Simulation summary

clean (110) surface of tungsten, F atom (bonded to 3 W of the surface; one of 2 alike) of reacted SF6 (split into FS (on W) and 5 × F (on W)), at a coverage of 0.88/nm² | RPBE ΔSCF on r2SCAN+rVV10 geometries (remark: not checked against measurements; other products may be lower) | F 1s XPS chemical shift referenced to F bonded to S in the free SF6 molecule after addition of the adsorbate-free surface's work function -5.29 eV
one rhodium atom on an unsupported InSe monolayer with one selenium vacancy on the upper side | rev-vdW-DF2 on r2SCAN+rVV10 geometries (remark: not checked against measurements) | penetration barrier through the sheet from the most stable site 2.97 eV
underdense amorphous InGaZnO4 of density 5.24 g/cm³, In atom (bonded to 5 O; 3.74 Å from the defect) at an O vacancy holding one H (charge +1; as H on metal; the missing O was bonded to 1 In, 1 Ga and 1 Zn; nearest metals Ga at 1.5 Å, Zn at 2.4 Å, In at 3.3 Å, Zn at 3.4 Å and Zn at 3.4 Å) | HSE06 on r2SCAN geometries (remark: such values missed their lab check, which had only other elements; a learned potential made the glass) | ¹¹⁵In NQCC (C_Q) 229 MHz
amorphous SiO2 slab bearing 4.1 OH per square nanometer of surface, band of the bend of OH bonded to Si (mixed with the Si-O stretch of OH bonded to Si; motion of the slab's own bonds; the lower in wavenumber of 2 such; one mode per cell) at the reacting site before the step O-SiHCl2* + H2O → O-SiHCl(OH)* + HCl (earlier: SiHCl3 binds at O-H and loses Cl as HCl), 1.5 nm² supercell | PBEsol (remark: not checked against measurements; one small patch, and a learned potential made the glass) | IR intensity per cell with the field normal to the surface 2.1 km/mol
amorphous oxide with a metal composition of In:Ga:Zn = 5:1:6, Zn atom (bonded to 4 O at 1.89 to 2.12 Å), defect-free, melt-quenched sample 4 | r²SCAN (remark: such values missed their lab check; a learned potential made the glass) | zinc-67 quadrupolar coupling C_Q -29.3 MHz | ηQ 0.62
RhH(CO)3 adsorbed on Rh(111) | rev-vdW-DF2 | length of the Rh–H bond in the adsorbed state 1.67 Å
third intermediate in the aqueous cleavage of the Si-N bond of Si(OH)3-N(SiH3)2 (a cluster model of silicon nitride) by HF with H3PO4, 3 further explicit waters, etchant at 1 mol/L, its parts already together, associative path; at this point: adduct | B3LYP-D4/C-PCM | Si–N_LG distance (LG: leaving group) 1.983 Å | new Si–F bond length 1.629 Å | angle of the new bond relative to the bond to the leaving group 88 deg
3C-SiC:Te (F-43m, [Te] = 3.0×10²¹ cm⁻³, 6.25% of Si sites), periodically doped with neutral impurities, r2SCAN cell parameters from before doping, excluding SOC | HSE06 on r2SCAN geometries (remark: not checked against measurements; the Fermi level is uncertain) | EF − EC 1.423 eV
bare ruthenium(0001), inhibitor layer of hexafluoroacetylacetone (enol) (bound by Hhfac → C5HO2F6* + ½ H2), surface cell area 1.57 nm², 0.6 molecules nm⁻² | r2SCAN+rVV10 | electronic work function (eWF) 5.33 eV
hafnium(IV) silicate (space group #141), oxygen divacancy, charge +1, spin 1/2, about C2v symmetry, nucleus: O with 1 Si at 1.65 Å and 2 Hf at 2.10 to 2.25 Å, 3.81 Å from the atom with the most spin, mean of 2 alike | r2SCAN on HSE06 geometries (remark: in a test radical the isotropic part was over 25% off the all-electron value) | ¹⁷O hyperfine coupling (Axx + Ayy + Azz)/3 -6.58 MHz | ¹⁷O dipolar hyperfine coupling T (A∥ = a_iso + 2T) -1.61 MHz
amorphous InZnO_x (In/Zn = 1/2), In atom (bonded to 6 O at 2.07 to 2.60 Å), defect-free, melt-quenched sample 1 | r2SCAN with semicore states (remark: such values missed their lab check, which had only other elements; a learned potential made the glass) | ¹¹⁵In NQCC (C_Q) 396 MHz
non-crystalline AlN, reaction Al-N + H2 → Al-H + H-N of one molecule with one Al-N bond, bond with the minimum transition-state energy among those sampled | rev-vdW-DF2 on r2SCAN+rVV10 geometries (remark: barely checked against measurements; a learned potential made the glass; probably about 0.2 eV too low, to judge by coupled cluster on molecules; the search is unsure in glasses with a metal; the molecule may have easier ways to react) | ΔE‡ relative to the molecule's lowest minimum beside the bond 0.40 eV
the gas-phase reaction SiH3(NCO) → SiH3 + NCO | PBE0-D3(BJ) | Si-L bond length in the reactant (L = leaving ligand, bound through N) 1.706 Å | summed Wiberg-Mayer bond order to the departing ligand 0.82 | inverse compliance constant of the breaking bond 365 N/m | atoms-in-molecules (AIM) charge on the leaving ligand in the reactant -0.85 e | electronic dissociation energy to frozen fragments 491 kJ mol⁻¹
Cp(ads) + O(ads) → cyclo[CCHCHCHCH](ads) + OH(ads) on the Ir(111) surface | rev-vdW-DF2 (remark: not checked against measurements) | energy of reaction with all species adsorbed separately 0.86 eV
amorphous oxide with a metal composition of In:Ga:Zn = 1:1:2, O atom (bonded to 1 In and 3 Zn; 2.68 Å from the defect) at interstitial H (charge -1; as H on metal; nearest metals Ga at 1.6 Å, Zn at 2.1 Å, Zn at 3.0 Å, In at 3.2 Å and Zn at 3.3 Å) | r²SCAN (remark: not checked against measurements; a learned potential made the glass; usually not the lowest form at this charge; includes a lasting rearrangement of the glass; without the cell's charged background, about 0.2 eV higher per unit of positive charge; with the core hole its sign may differ) | ΔEB(O 1s, initial state) with respect to the pristine-film O average 0.14 eV | initial-state chemical shift of the O 1s XPS binding energy from the same atom's defect-free value -0.21 eV
gaseous GaMe(iBu), name: isobutyl(methyl)gallium | ωB97M-V//ωB97X-D3(BJ) | Ga 4p character of the orbital vacated on vertical ionization 39 % | Ga 4s character of the orbital vacated on vertical ionization 22 % | C 2p character of the orbital vacated on vertical ionization 21 % | H 1s character of the orbital vacated on vertical ionization 6 % | share of the vertical-ionization hole orbital not accounted for by the isolated atoms' occupied shells 8 % | r_rms (ionized orbital, vertical ionization) 1.9 Å
diamond cubic elemental silicon, substitutional Ag atom, charge state +1 | PBEsol (remark: rough, as its electronic state depends on the k-points; the force constants are rough; sensitive to a small gap between the defect's levels) | on-site spring constant k_min of silver in the most compliant direction 5.7 eV/Å² | on-site force constant of Ag along the intermediate principal axis 6.3 eV/Å² | on-site force constant of Ag along the stiffest direction 10.4 eV/Å²
N vacancy close to the Si(001)/Si4O5N2 interface, within a-Si4O5N2, 3.4 Å beyond interface 1, first shell of 3 Si | r²SCAN (remark: one site in one model; the same calculation in HSE06 missed its lab check) | Et − Ev (0/-1), Si 0.76 eV
amorphous In-Zn oxide (In:Zn = 5:1), In atom (bonded to 5 O at 2.08 to 2.26 Å), defect-free, quenched sample 1 | r²SCAN (remark: such values missed their lab check, which had only other elements; a learned potential made the glass) | ¹¹⁵In NQCC (C_Q) 297 MHz | ηQ 0.72
fluorinated (-111) surface of monoclinic HfO2 with 18.3 fluorine atoms per square nanometer, one impact of a neutral 15 eV Ar atom, incident along the normal, aimed at a point 0.1 Å from the middle of the widest gap between the top atoms, on a line that passes 1.73 Å from F 1.0 Å above the top and 1.85 Å from F 0.3 Å above the top, slab at 0 K, depths below the host's highest atom, negative above it | r2SCAN molecular dynamics (remark: the total energy wasn't well conserved; one trajectory, not a mean) | E_kin of the projectile at 51.5 fs 5.21 eV | E_kin of the projectile at 64.5 fs 5.10 eV | E_kin of the projectile at 77.5 fs 5.25 eV | E_kin of the projectile at 90.4 fs 5.27 eV | E_kin of the projectile at 103.3 fs 5.25 eV
In-doped wurtzite GaN with In on 8.33% of cation sites, (0001) film, equibiaxial strain -1%, one SQS realization, cell contents Ga44In4N48 | r2SCAN+rVV10 | average Born effective charge of Ga perpendicular to the c axis 2.63 e | mean Born effective charge of gallium parallel to the c axis 2.78 e | average Born effective charge of In perpendicular to the c axis 2.74 e | mean Born effective charge of indium parallel to the c axis 2.89 e | average Born effective charge of N perpendicular to the c axis -2.64 e | mean Born effective charge of nitrogen parallel to the c axis -2.79 e
otherwise H-covered Ge(001) with a (2×1) reconstruction, reaction SiHCl3(g) → SiHCl2* + Cl* (dissociative adsorption) at the two atoms of one dimer (bare Ge and bare Ge), surface cell area 2.56 nm² | transition-state theory on HSE06-D3(BJ)//r2SCAN+rVV10 (remark: r2SCAN+rVV10 missed its lab check on barriers) | log10 of the gas-surface reaction rate in s⁻¹ per free site at a reactant gas pressure of 1 Torr and 300 °C 1.7 | log10 of the gas-surface reaction rate in s⁻¹ per free site at a reactant gas pressure of 1 Torr and 400 °C 1.6 | log10 of the gas-surface reaction rate in s⁻¹ per free site at a reactant gas pressure of 1 Torr and 500 °C 1.6 | lg(k/s⁻¹), adsorbed state → TS, at 300 °C 8.6 | lg(k/s⁻¹), adsorbed state → TS, at 400 °C 9.0 | lg(k/s⁻¹), adsorbed state → TS, at 500 °C 9.4
capacitor at V = 0 (film: wurtzite Al0.75Y0.25N (0001), both electrodes: CoSi2 (111) with Si termination), 8 cation planes thick, ordered alloy with zigzag chains of the rarer cation, fluorite-type CoSi2 strained to fit the film, abrupt single-domain model | PBEsol on r2SCAN+rVV10 geometries (remark: not checked against measurements; an electrode reconstructed) | E⊥ in the film (normal to the film plane, negative if opposing P) 2.8 MV/cm
bilayer of α-In2Se3-type Ga2Se3 (fourfold side down) on α-In2Se3-type Ga2Se3 (fourfold side up) in AcBbA AcCbA stacking, stacking listed bottom to top, anions in uppercase | r2SCAN+rVV10 (remark: not checked against measurements) | energy relative to AcBbA BaAcB stacking 71.87 meV per unit cell | interlayer distance between facing atomic planes 3.980 Å